Task: estimate the DFT-HSE06 result for Ba2CaTa2O8 (#166) (remark: doubtful).
Answer: directionally averaged hole effective mass (harmonic mean) 2.592 m_0

Task: estimate the DFT-r2SCAN result for MnFeAl (#42) (remark: doubtful: it relaxed to a cell whose proportions differ from the given one's by over 8%).
Answer: calculated band gap Eg 0.00 eV

Q: What does HSEsol give for TaMoPtNi (#47)?
A: The calculated band gap Eg is 0.00 eV.

Task: estimate the DFT-PBEsol result for MgCd3S2Se2 (#160) (ε_biax = +1% in the (0001) plane).
Answer: strain energy 1.614 meV atom⁻¹ and ⟨σ∥⟩ (tension positive) 1.250 GPa

Q: What does DFT-PBEsol give for ScTiP2 (#166)?
A: The DOS near EF (about ±0.2 eV) is 0.501 states/eV per atom, the Fermi velocity averaged over the Fermi surface is 4.430 10⁵ m/s, the isotropic shear modulus μ (Hill approximation) is 76.78 GPa, the E_VRH is 191.2 GPa, the stiffness matrix element C11 is 221.8 GPa and the stiffness matrix element C12 is 62.22 GPa.

Task: estimate the WC result for Pd2CuSn2 (P-3m1).
Answer: lowest zone-center optical phonon frequency (negative if imaginary) 81.91 cm^-1

Task: estimate the DFT-HSE06 result for ordered Si0.5Sn0.5 (#186) (-1.5% (0001) biaxial strain, out-of-plane dimension fixed).
Answer: calculated band gap Eg 0.95 eV

Q: What does SG4 give for MgTaN2 (#141)?
A: The lowest zone-center optical phonon frequency (negative if imaginary) is 122.8 cm^-1.

Task: estimate the DFT-r2SCAN result for Zn3S2Se (#160).
Answer: lowest zone-center optical phonon frequency (negative if imaginary) 37.54 cm^-1, average lattice thermal conductivity at 300 K 15.49 W/mK, lattice contribution to the thermal conductivity normal to the c axis at 300 K 17.34 W/mK, lattice contribution to the c-axis thermal conductivity at 300 K 11.78 W/mK and mean phonon thermal conductivity κph at 300 K, excluding phonon-isotope scattering 16.13 W/mK

Q: What does PBEsol+SOC give for Ta2W2Co (#139) (remark: not the ground state)?
A: The DOS near EF (about ±0.2 eV) is 0.842 states/eV per atom, the maximum spin magnetic moment on a single atom is 1.155 μB and the maximum on-site orbital magnetic moment (absolute value) is 0.111 μB.

Task: estimate the DFT-HSE06 result for Zn5Ga2S8 (#119).
Answer: calculated band gap Eg 3.06 eV

Task: estimate the DFT-HSE06 result for YVO4 (I41/amd) (at 1.5 GPa).
Answer: calculated band gap Eg 4.46 eV
In experiments on YVO4 (I41/amd) at ambient pressure, the band gap is 3.8 eV.

Task: estimate the LAK result for cubic Ni4N.
Answer: total magnetic moment per atom 0.44 μB per atom

Q: What does DFT-PBEsol give for Hf3TaN3 (R3m) (on the lattice of Hf3ZrN3)?
A: The lowest zone-center optical phonon frequency (negative if imaginary) is 56.66 cm^-1.

Q: What does DFT-HSE06 give for LiAgZnGeTe4 (#82) (remark: doubtful)?
A: The electron effective mass is 0.25 m_0.

Task: estimate the DFT-r2SCAN result for CaPdP2O6 (#146).
Answer: cell volume per atom 15.0 Å³ per atom

Task: estimate the DFT-r2SCAN result for W2MoGeC4 (#156).
Answer: lattice parameter a 3.174 Å, unit cell dimension c 11.53 Å, ρ_calc 9.643 g/cc, avg. NN distance rNN 1.991 Å, minimum distance from C to its nearest neighbors 1.945 Å and longest C–neighbour distance in the first coordination sphere 2.094 Å

Task: estimate the DFT-PBEsol result for W2GeP (#99).
Answer: cell volume per atom 14.3 Å³ per atom

Task: estimate the DFT-PBEsol result for Ti2CoIn (#216).
Answer: DOS near EF (about ±0.2 eV) 0.840 states/eV per atom, Fermi velocity averaged over the Fermi surface 1.451 10⁵ m/s, spin polarization near the Fermi level 98.47 % and maximum spin magnetic moment on a single atom 1.098 μB

Task: estimate the DFT-PBEsol result for MgCu2Se2 (R-3m) (remark: without LO-TO splitting).
Answer: ω_max(Γ) 310 cm^-1

Q: What does PBEsol+DMFT give for NaFePb2O6 (#146)?
A: The largest long-lived d-shell local moment in the paramagnetic state is 2.883 μB and the largest instantaneous d-electron local moment is 3.137 μB.

Q: What does PET-OMat-S+D3(BJ) (machine-learned potential) give for Ba2SrBi2 (#164)?
A: The stiffness matrix element C44 is 12.87 GPa, the VRH Poisson's ratio is 0.324, the vL (polycrystal) is 2.557 km s⁻¹, the polycrystalline transverse sound velocity is 1.304 km s⁻¹ and the Debye temperature ΘD from the average sound velocity is 123.1 K.

Task: estimate the HSE06+D3(BJ) result for Ca2P (#166).
Answer: calculated band gap Eg 0.00 eV

Q: What does DFT-r2SCAN give for CsRb3Fe2O4 (Amm2)?
A: The total magnetic moment per atom is 0.80 μB per atom.